DFT results

## orthorhombic FeOF (Pmn2<sub>1</sub>, orthorhombic)
r²SCAN results
ΔH<sub>f</sub>: -2.1 eV atom⁻¹

## alpha-quartz-type GaAsO<sub>4</sub>
r2SCAN+rVV10 results
G: 23 GPa
modulus of elasticity: 57 GPa